{"compound": "Ga4SeS3", "space_group": "P3m1", "system": "+1.5% biaxial strain in the (0001) plane", "method": "PBEsol+D3", "electron effective mass [electron masses]": 0.15}
{"compound": "SnPbSi2O8", "space_group": "Imm2, No. 44", "method": "DFT-r2SCAN", "electron effective mass [electron masses]": 0.26}
{"compound": "Zr2SiGeO8", "space_group": "Pmmm", "system": "-0.5% biaxial strain in the (010) plane", "method": "DFT-PBEsol", "electron effective mass [electron masses]": 0.42}
{"compound": "ordered Si0.5Ge2.5N4", "space_group": "Pm, No. 6", "method": "DFT-r2SCAN", "electron effective mass [electron masses]": 0.29}
{"compound": "cubic PbZrO3", "space_group": "Pm-3m", "method": "DFT-PBE", "electron effective mass [electron masses]": 0.28}
{"compound": "Sc2AlN3", "space_group": "Immm", "method": "DFT-PBEsol", "remark": "doubtful", "electron effective mass [electron masses]": 0.30}
{"compound": "ordered Mg0.125Zn0.875S0.75Se0.25", "space_group": "P3m1, No. 156", "system": "(0001) in-plane biaxial strain of -3%", "method": "r2SCAN+rVV10", "electron effective mass [electron masses]": 0.19}
{"compound": "KBiO2", "space_group": "R-3m, No. 166", "method": "DFT-r2SCAN", "electron effective mass [electron masses]": 0.37}
{"compound": "ordered Al0.25In0.75Sb0.25P0.75", "space_group": "R3m, No. 160", "method": "PBE+D3", "electron effective mass [electron masses]": 0.06}
{"compound": "ordered Cd0.5Mg0.5S0.5Se0.5", "space_group": "Cm, No. 8", "method": "DFT-PBE", "electron effective mass [electron masses]": 0.17}
{"compound": "BaSrHf2O6", "space_group": "P4/mmm", "system": "+2% uniaxial strain along [110], other dimensions held", "method": "DFT-PBEsol", "electron effective mass [electron masses]": 0.46}
{"compound": "ordered Sn0.25Ge0.75Te0.25Se0.75", "space_group": "Pm, No. 6", "system": "(001) in-plane biaxial strain of +2.4%", "method": "DFT (LDA)", "electron effective mass [electron masses]": 0.23}
{"compound": "GaB7N8", "space_group": "Imm2, No. 44", "system": "under 1.5 GPa", "method": "r2SCAN+D3(BJ)", "electron effective mass [electron masses]": 0.56}
{"compound": "TlCu2Br3", "space_group": "Cmcm, No. 63", "method": "DFT-PBEsol", "remark": "doubtful", "electron effective mass [electron masses]": 0.28}
{"compound": "ordered In0.75Al0.25P", "space_group": "Cm, No. 8", "system": "lattice parameters set to Ga3AlP4 values", "method": "r2SCAN+D3(BJ)", "electron effective mass [electron masses]": 0.33}
{"compound": "LiYF2I2", "space_group": "R3m, No. 160", "method": "optB88-vdW", "electron effective mass [electron masses]": 2.55}
{"compound": "Pb2BiTaO6", "space_group": "Pmm2, No. 25", "method": "rev-vdW-DF2", "electron effective mass [electron masses]": 0.54}
{"compound": "ZrSiC2", "space_group": "P63mc, No. 186", "method": "DFT-PBE", "electron effective mass [electron masses]": 0.50}
{"compound": "YScIn2N4", "space_group": "P2/m, No. 10", "method": "DFT-PBE", "electron effective mass [electron masses]": 0.19}
{"compound": "sodium hydrogen selenate (NaHSeO4)", "space_group": "P21/c, No. 14", "system": "lattice parameters set to NaHSO4 values", "method": "SCAN", "electron effective mass [electron masses]": 0.61}
{"compound": "ZrSn4S8Se2", "space_group": "P3m1, No. 156", "system": "(0001) in-plane biaxial strain of +1%", "method": "DFT (LDA)", "electron effective mass [electron masses]": 0.53}
{"compound": "Mg2CdZn2O5", "space_group": "Imm2", "method": "DFT-r2SCAN", "electron effective mass [electron masses]": 0.28}
{"compound": "c-hafnium oxide", "method": "DFT-r2SCAN", "electron effective mass [electron masses]": 0.85}
{"compound": "cubic potassium hexabromostannate", "system": "(001) in-plane biaxial strain of -0.8%", "method": "DFT-r2SCAN", "electron effective mass [electron masses]": 0.34}
{"compound": "K2GeAs2", "space_group": "Ibam", "method": "GLLB-SC", "electron effective mass [electron masses]": 1.49}
{"compound": "ordered GaTe0.25Se0.5S0.25", "space_group": "P3m1, No. 156", "system": "+0.5% axial strain in the [11-20] direction", "method": "PBE+D3(BJ)", "electron effective mass [electron masses]": 0.11}
{"compound": "zinc pyroarsenate (Zn2As2O7)", "space_group": "C2/m, No. 12", "method": "DFT-PBEsol", "electron effective mass [electron masses]": 0.26}
{"compound": "cubic cesium hexafluoroaluminate", "space_group": "Fm-3m, No. 225", "system": "under uniaxial strain of +2% in the [111] direction, other dimensions fixed", "method": "RPBE", "electron effective mass [electron masses]": 0.46}
{"compound": "Pb3ZrHfSnO9", "space_group": "Pm, No. 6", "method": "DFT-PBEsol", "remark": "doubtful", "electron effective mass [electron masses]": 0.36}
{"compound": "Mg3Si2GeN6", "space_group": "P31m, No. 157", "method": "DFT-PBEsol", "electron effective mass [electron masses]": 0.25}
{"compound": "ordered Si0.25Ge0.75O2", "space_group": "Immm, No. 71", "system": "(001) in-plane biaxial strain of -2%", "method": "DFT-PBE", "electron effective mass [electron masses]": 0.30}
{"compound": "WMoO6", "system": "sheet, +0.5% uniaxial strain along a shortest lattice vector", "method": "revTPSS", "electron effective mass [electron masses]": 0.52}